Formula & Case & Functional & Weight of Mg-centered 3s orbitals in the relaxed anion's excess-electron orbital [%] & Weight of C-centered 2p orbitals in the relaxed anion's excess-electron orbital [%] & Weight of C-centered 2s orbitals in the relaxed anion's excess-electron orbital [%] & Share of the attached electron's orbital in the relaxed anion not accounted for by the isolated atoms' occupied shells [%] & r.m.s. radius of the attached electron's orbital in the geometry-optimised anion [Å] \\
\hline
gaseous MgPh2 & name: diphenylmagnesium & ωB97M-V//ωB97X-D3(BJ) & 49 & 11 & 7 & 33 & 2.6 \\